{"compound": "(20-23) GB in Ru with O inserted in interstice 3", "method": "PET-MAD (a learned potential, grain ang: 16)", "grain boundary segregation energy per defect [eV]": -0.65, "excess volume per unit area [angstrom]": 0.498}
{"compound": "(10-12) grain boundary in ruthenium doped substitutionally with sulfur at the site of large local atomic volume", "method": "r²SCAN", "grain boundary segregation energy per defect [eV]": -0.91, "γGB [J/m²]": 0.15, "excess volume per unit area [angstrom]": 1.14, "specific resistance AR [fΩ m²]": 0.698}
{"compound": "Ru (10-11) GB with C interstitials at sites 1 and 3", "method": "PET-MAD (a learned potential, grain ang: 16, relaxed ang: 11)", "grain boundary segregation energy per defect [eV]": -0.24, "γGB [J/m²]": -0.18, "excess volume per unit area [angstrom]": 1.01}
{"compound": "a Σ3(112) grain boundary in Mo with S for its roomy atom", "method": "r2SCAN (our DFT code, on a learned potential's structure, mesh ang: 32)", "grain boundary segregation energy per defect [eV]": -1.21, "γGB [J/m²]": -0.88}
{"compound": "Σ17(530) boundary in copper whose interstice 1 is occupied by carbon", "method": "r2SCAN (our DFT code, on a learned potential's structure, mesh ang: 32)", "grain boundary segregation energy per defect [eV]": -0.6, "γGB [J/m²]": 0.69}
{"compound": "Σ11(332) grain boundary in copper with sulfur occupying interstitial position 1", "method": "PET-MAD (a learned potential)", "grain boundary segregation energy per defect [eV]": 0.15, "excess volume per unit area [angstrom]": 0.657}
{"compound": "Σ5(310) grain boundary in Mo with a vacancy at the tight site in a 2-fold supercell", "method": "r2SCAN (our DFT code, on a learned potential's structure, mesh ang: 32)", "grain boundary segregation energy per defect [eV]": -1.40, "γGB [J/m²]": 2.725}
{"compound": "a Σ3(111) grain boundary in Mo with C in hole 1, in a 2-fold cell", "method": "LDA (VASP, on a learned potential's structure, grain ang: 14, mesh ang: 30, relaxed ang: 9)", "grain boundary segregation energy per defect [eV]": -2.40}